First-principles data

Crystal; Case; Theory; Remark; Result
hydrolytic Si–N scission by liquid H2O in a Si(NHSiH3)2F-NHSiH3 cluster representing silicon nitride; alt. to lowest path found, associative mechanism, pure H₂O, 3 additional explicit H₂O; r²SCAN-D4/SMD//B3LYP-D4; "this method missed its lab check; ωB97M-V's Si-N barriers are far below those from measured etch rates"; effective activation Gibbs energy at 25 °C (maximum rise above the lowest preceding minimum, reactants included) 53.2 kJ mol⁻¹
aqueous cleavage of the Si-H bond of SiH-H on an edge of a ten-atom cage cut from silicon and capped with H, as on a (100) face (a cluster model of silicon) by HF; explicit solvation by 3 further H2O, 1 mol dm⁻³ etchant, by an associative mechanism; ωB97M-V/SMD//B3LYP-D4; this method missed its lab check; "effective activation Gibbs energy at 25 °C (maximum rise above the lowest preceding minimum, reactants included) 79.8 kJ mol⁻¹; log10(k_Eyring/s⁻¹) per bond at 25 °C with 1 mol/L etchant -1.2; log_10 of the second-order transition-state theory rate constant per bond in M⁻¹ s⁻¹ (25 °C, dilute limit) -1.2"
SiGe cluster model Ge(SiH3)2F-H undergoing Ge-H oxidation by aqueous HO2⁻; with 3 extra water molecules treated explicitly, 1 mol L⁻¹ etchant, oxidation via a multistep mechanism; ωB97M-V/SMD//B3LYP-D4; "this method missed its lab check; probably too high, as this functional overestimates saddles with a long O-O bond; ωB97M-V's barriers for Ge and SiGe are far above those from measured etch rates"; "effective activation Gibbs energy at 25 °C (maximum rise above the lowest preceding minimum, reactants included) 117.6 kJ mol⁻¹; log10(k_Eyring/s⁻¹) per bond at 25 °C with 1 mol/L etchant -7.8; log_10 of the second-order transition-state theory rate constant per bond in M⁻¹ s⁻¹ (25 °C, dilute limit) -4.4"
wet-etch reaction in which HF in water breaks the Si-Si bond of silicon modeled as a SiH(SiH3)2-SiH3 cluster; microsolvated by 3 extra waters, 1 mol/L etchant, associative route, not the most favorable path found; LC-ωPBE-D3(BJ)/SMD//B3LYP-D4; this method missed its lab check; effective activation Gibbs energy at 25 °C (maximum rise above the lowest preceding minimum, reactants included) 132.5 kJ mol⁻¹
In-P bond oxidation by H2O2 + H3O⁺ (aqueous, In(OH)2(H2O)-PH2 cluster as a model for InP); extra explicit H2O: 3, etchant: 1 M and preassociated, oxidation: multistep; PBE0-D3(BJ)/SMD//B3LYP-D4; "this method missed its lab check; the metal has fewer neighbors than in many solids, so may react far more easily than its film; the metal may hold too few waters; ωB97M-V's barriers on metals are below measured ones"; "effective activation Gibbs energy at 25 °C (maximum rise above the lowest preceding minimum, reactants and off-path minima included) 96.0 kJ mol⁻¹; log10 of the Eyring rate constant per bond (s⁻¹) at 25 °C and 1 M preassociated etchant -4.0"
aqueous cleavage of the Si-As bond of Si(OH)3-AsH2 (a cluster model of arsenic-doped silicon) by F⁻; explicit solvation by 3 further H2O, 1 mol dm⁻³ etchant, by an associative mechanism; LC-ωPBE-D3(BJ)/SMD//B3LYP-D4; this method missed its lab check; "effective activation Gibbs energy at 25 °C (maximum rise above the lowest preceding minimum, reactants included) 48.2 kJ mol⁻¹; log10(k_Eyring/s⁻¹) per bond at 25 °C with 1 mol/L etchant 4.3"
the aqueous cleavage of the In-O bond of In(OH)F(H2O)-OIn(OH)2(H2O) (a cluster model of In2O3) by F⁻; 3 further explicit waters, etchant at 1 mol/L, a path on which the metal first binds the new group; PBE0-D3(BJ)/SMD//B3LYP-D4; "this method missed its lab check; rough, as its top isn't a saddle; the metal has fewer neighbors than in many solids, so may react far more easily than its film; the metal may hold too few waters; ωB97M-V's barriers on metals are below measured ones; forms with a further bridge, which can be much lower, were left out"; "effective activation Gibbs energy at 25 °C (maximum rise above the lowest preceding minimum, reactants included) 29.9 kJ mol⁻¹; log10(k_Eyring/s⁻¹) per bond at 25 °C with 1 mol/L etchant 7.5"
Ga(OH)2(H2O)-AsH2 + H2O2 reaction in water (Ga–As bond oxidation, cluster model of GaAs); pathway other than the lowest located, oxidation via two or more elementary steps, 4 additional waters treated explicitly, 1 molar etchant; r²SCAN-D4/SMD//B3LYP-D4; "this method missed its lab check; the metal has fewer neighbors than in many solids, so may react far more easily than its film; the metal may hold too few waters; ωB97M-V's barriers on metals are below measured ones"; effective activation Gibbs energy at 25 °C (maximum rise above the lowest preceding minimum, reactants included) 63.9 kJ mol⁻¹
aqueous cleavage of the Si-O bond of Si(C2H5)(OH)2-OSiH3 (a cluster model of a low-k film or a silane's monolayer) by acid hydrolysis with H3O⁺; explicit solvation by 3 further H2O, 1 mol dm⁻³ etchant, by an associative mechanism; ωB97M-V/SMD//B3LYP-D4; "this method missed its lab check; probably too high, as the hydronium must stay beside the bond"; "effective activation Gibbs energy at 25 °C (maximum rise above the lowest preceding minimum, reactants included) 91.0 kJ mol⁻¹; log10(k_Eyring/s⁻¹) per bond at 25 °C with 1 mol/L etchant -3.2; log_10 of the second-order transition-state theory rate constant per bond in M⁻¹ s⁻¹ (25 °C, dilute limit) -3.2"
the aqueous cleavage of the Si-Si bond of SiH2-Si on an edge of a ten-atom cage cut from silicon and capped with H, as on a (100) face (a cluster model of silicon) by water; 3 further explicit waters, in pure water, direct path with no adduct; ωB97M-V/C-PCM//B3LYP-D4; "this method missed its lab check; rough, as its top isn't a saddle"; "effective activation Gibbs energy at 25 °C (maximum rise above the lowest preceding minimum, reactants included) 133.6 kJ mol⁻¹; per-bond log10 TST rate (rate in s⁻¹) in water alone at T = 25 °C -10.6"
aqueous-phase scission of the Si-O linkage by H2PO4⁻ in the Si(OSiH3)2(CH3)-OSiH3 cluster representing an organosilicate low-κ dielectric; explicit solvation by 3 further H2O, 1 mol dm⁻³ etchant, by an associative mechanism; r²SCAN-D4/SMD//B3LYP-D4; this method missed its lab check; "effective activation Gibbs energy at 25 °C (maximum rise above the lowest preceding minimum, reactants included) 69.0 kJ mol⁻¹; log10(k_Eyring/s⁻¹) per bond at 25 °C with 1 mol/L etchant 0.7"
the aqueous cleavage of the Si-N bond of SiH-NH at a corner of the cage Si4(NH)6, whose other corners bear H (a cluster model of silicon nitride) by HF with H3O⁺; 3 further explicit waters, etchant at 1 mol/L, its parts already together, associative path; r²SCAN-D4/SMD//B3LYP-D4; "this method missed its lab check; in ωB97M-V/SMD the path only runs downhill; ωB97M-V's Si-N barriers are far below those from measured etch rates"; "effective activation Gibbs energy at 25 °C (maximum rise above the lowest preceding minimum, reactants included) 0.0 kJ mol⁻¹; log10 of the Eyring rate constant per bond (s⁻¹) at 25 °C and 1 M preassociated etchant 12.8"
Si–H bond-breaking reaction of the model silicon cluster SiH(SiH3)2-H with OH⁻ in water; 1 further explicit water, etchant at 1 mol/L, associative path; PBE0-D3(BJ)/SMD//B3LYP-D4; "this method missed its lab check; with so few waters the separated reactants lie too high, so the etchant seems too reactive"; "effective activation Gibbs energy at 25 °C (maximum rise above the lowest preceding minimum, reactants included) 41.3 kJ mol⁻¹; log10(k_Eyring/s⁻¹) per bond at 25 °C with 1 mol/L etchant 5.6"
HCl-induced splitting of VO(OH)2-OVO(OH)2 (V2O5 model cluster) at its V–O bond under aqueous conditions; alternative to the lowest reaction path found, bond from metal to entering group formed first, 3 extra explicit waters, c(etchant) = 1 mol/L, etchant fragments already together; ωB97M-V/C-PCM//B3LYP-D4; "this method missed its lab check; the metal has fewer neighbors than in many solids, so may react far more easily than its film; the metal may hold too few waters; ωB97M-V's barriers on metals are below measured ones; forms with a further bridge, which can be much lower, were left out"; effective activation Gibbs energy at 25 °C (maximum rise above the lowest preceding minimum, reactants included) 97.8 kJ mol⁻¹
breaking of the Ge-O bond in a cluster model of GeO2, Ge(OH)F2-OGe(OH)3, on reaction with OH⁻ in the aqueous phase; microsolvated by 3 extra waters, 1 mol/L etchant, associative route, not the most favorable path found; r²SCAN-D4/SMD//B3LYP-D4; this method missed its lab check; effective activation Gibbs energy at 25 °C (maximum rise above the lowest preceding minimum, reactants included) 46.9 kJ mol⁻¹
the aqueous cleavage of the Si-H bond of SiH(SiH3)2-H (a cluster model of silicon) by HO2⁻ (keeping its O-O bond); 3 further explicit waters, etchant at 1 mol/L, associative path; DLPNO-CCSD(T)/CBS//B3LYP-D4 plus ωB97M-V/SMD solvation; this method missed its lab check; "effective activation Gibbs energy at 25 °C (maximum rise above the lowest preceding minimum, reactants included) 80.7 kJ mol⁻¹; log10(k_Eyring/s⁻¹) per bond at 25 °C with 1 mol/L etchant -1.4"
aqueous-phase H3O⁺-promoted hydrolysis of the Si–O linkage in Si(OCH2CH3)3-OCH2CH3; explicit solvation by 3 further H2O, 1 mol dm⁻³ etchant, by an associative mechanism; LC-ωPBE-D3(BJ)/SMD//B3LYP-D4; "this method missed its lab check; probably too high, as the hydronium must stay beside the bond"; "effective activation Gibbs energy at 25 °C (maximum rise above the lowest preceding minimum, reactants included) 86.4 kJ mol⁻¹; log10(k_Eyring/s⁻¹) per bond at 25 °C with 1 mol/L etchant -2.4"
aqueous reaction Si(OH)3-CH3 + H2O (Si–C cleavage, low-k organosilicate cluster model); microsolvated by 3 additional waters, in pure water, direct adduct-free channel, not the lowest channel located; LC-ωPBE-D3(BJ)/SMD//B3LYP-D4; this method missed its lab check; effective activation Gibbs energy at 25 °C (maximum rise above the lowest preceding minimum, reactants included) 208.8 kJ mol⁻¹
the aqueous cleavage of the Si-O bond of Si(OH)F2-OSiH3 (a cluster model of SiO2) by water (helped by NH4⁺); 3 further explicit waters, etchant at 1 mol/L, associative path; ωB97M-V/SMD//B3LYP-D4; this method missed its lab check; "effective activation Gibbs energy at 25 °C (maximum rise above the lowest preceding minimum, reactants included) 50.2 kJ mol⁻¹; log10(k_Eyring/s⁻¹) per bond at 25 °C with 1 mol/L etchant 4.0; log_10 of the second-order transition-state theory rate constant per bond in M⁻¹ s⁻¹ (25 °C, dilute limit) 4.0"
the aqueous oxidation of the Si-Si bond of Si(SiH3)2(OH)-SiH3 (a cluster model of silicon) by H2O2; no further explicit waters, etchant at 1 mol/L, one-step oxidation; DLPNO-CCSD(T)/CBS//B3LYP-D4 plus ωB97M-V/SMD solvation; "this method missed its lab check; a closed shell was kept, though an open one is lower"; "effective activation Gibbs energy at 25 °C (maximum rise above the lowest preceding minimum, reactants included) 125.9 kJ mol⁻¹; log10(k_Eyring/s⁻¹) per bond at 25 °C with 1 mol/L etchant -9.3"
aqueous Si-O scission with the HF/H3O⁺ pair as the etchant (Si(OH)2F-OSiH3 cluster for SiO2); 3 extra explicit H2O, [preassociated etchant] = 1 M, associative mechanism; DLPNO-CCSD(T)/CBS//B3LYP-D4 plus ωB97M-V/SMD solvation; this method missed its lab check; "effective activation Gibbs energy at 25 °C (maximum rise above the lowest preceding minimum, reactants included) 60.2 kJ mol⁻¹; log10 of the Eyring rate constant per bond (s⁻¹) at 25 °C and 1 M preassociated etchant 2.2"
the aqueous oxidation of the Ga-Sb bond of Ga(OH)2(H2O)-SbH2 (a cluster model of GaSb) by H2O2; 3 further explicit waters, etchant at 1 mol/L, an alternative to the lowest path found, multistep oxidation; ωB97M-V/C-PCM//B3LYP-D4; "this method missed its lab check; a closed shell was kept, though an open one is lower; probably too high, as this functional overestimates saddles with a long O-O bond; the metal has fewer neighbors than in many solids, so may react far more easily than its film; the metal may hold too few waters; ωB97M-V's barriers on metals are below measured ones"; effective activation Gibbs energy at 25 °C (maximum rise above the lowest preceding minimum, reactants included) 126.0 kJ mol⁻¹
aqueous cleavage of the Zn-O bond of Zn(OH)(H2O)2-OSn(OH)3 (a cluster model of an oxide of In, Ga, Zn or Sn, such as IGZO or ITO) by H2O2 (keeping its O-O bond); pathway other than the lowest located, new ligand first coordinates at the metal center, 3 additional waters treated explicitly, 1 molar etchant; ωB97M-V/SMD//B3LYP-D4; "this method missed its lab check; rough, as a constrained structure stands in for a saddle; the metal has fewer neighbors than in many solids, so may react far more easily than its film; the metal may hold too few waters; ωB97M-V's barriers on metals are below measured ones; forms with a further bridge, which can be much lower, were left out"; effective activation Gibbs energy at 25 °C (maximum rise above the lowest preceding minimum, reactants included) 35.3 kJ mol⁻¹
the aqueous oxidation of the Ge-H bond of Ge(GeH3)2F-H (a cluster model of germanium) by H2O2; 3 further explicit waters, etchant at 1 mol/L, multistep oxidation; PBE0-D3(BJ)/SMD//B3LYP-D4; "this method missed its lab check; ωB97M-V's barriers for Ge and SiGe are far above those from measured etch rates"; "effective activation Gibbs energy at 25 °C (maximum rise above the lowest preceding minimum, reactants included) 132.5 kJ mol⁻¹; log10(k_Eyring/s⁻¹) per bond at 25 °C with 1 mol/L etchant -10.4"